Relaxed structures from a DFT study of the aqueous cleavage of the In-N bond of In(OH)F(H2O)-NHIn(OH)2(H2O) (a cluster model of InN) by HF2⁻; 3 further explicit waters

They can include metastable forms and fragments. Learned potentials proposed many of the starting structures.

The products' complex (3 F, 15 H, 2 In, 1 N and 8 O atoms, charge -1, singlet), relaxed in B3LYP-D4 in a continuum of water:
29
pbc="F F F"
O 1.122 -1.419 -1.487
In -0.955 -1.095 -1.604
O -1.938 -2.118 -3.112
O -2.356 -0.092 -0.393
N -0.463 0.939 -2.506
In 0.831 0.377 2.178
O 0.165 -1.614 1.966
O -1.008 -2.759 0.009
F 2.644 0.007 3.13
F -0.123 0.821 3.972
F 0.814 2.655 -0.476
O 1.52 2.626 2.05
O 1.904 0.359 0.203
O -0.852 1.382 1.089
H 1.298 -2.31 -1.148
H -1.306 -2.684 -3.581
H -2.838 -0.733 0.15
H -1.916 -2.977 0.272
H -0.012 1.568 -1.821
H -1.304 1.412 -2.846
H 0.174 0.852 -3.302
H -0.568 -2.329 0.836
H -0.045 -1.993 2.832
H 1.368 2.869 1.095
H 2.475 2.716 2.199
H 1.617 -0.385 -0.436
H 1.624 1.205 -0.234
H -1.471 0.769 0.555
H -0.403 1.953 0.41

The reactants' complex (3 F, 15 H, 2 In, 1 N and 8 O atoms, charge -1, singlet), relaxed in B3LYP-D4 in a continuum of water:
29
pbc="F F F"
O 0.867 -0.925 -2.534
In 0.122 0.933 -1.903
O -1.85 -0.015 2.724
O -2.035 0.135 -2.166
N -0.393 1.006 0.185
In -0.543 -0.997 1.125
O 1.209 -1.795 -0.086
O -2.005 -1.609 -0.302
F -0.65 -2.773 2.197
F -0.133 1.332 3.881
F 2.946 0.018 0.653
O 0.027 2.481 -3.251
O 1.174 -0.386 2.527
O 2.251 1.485 -1.265
H 0.177 -1.402 -3.02
H -2.219 -0.661 3.346
H -2.181 -0.293 -3.024
H -2.118 -0.606 -1.45
H 0.282 1.578 0.698
H 1.978 -1.208 0.163
H -1.297 1.474 0.296
H -2.847 -1.835 0.12
H 1.066 -1.589 -1.066
H -1.205 0.582 3.275
H -0.84 2.476 -3.684
H 0.821 0.377 3.081
H 1.915 -0.07 1.944
H 2.573 0.9 -0.492
H 2.906 1.386 -1.973
